{"formula": "Cl6KNa2Sb", "sg": "No. 146", "xc": "r²SCAN+rVV10", "Cl 3p-band center vs. VBM (occupied states) [eV]": -1.94}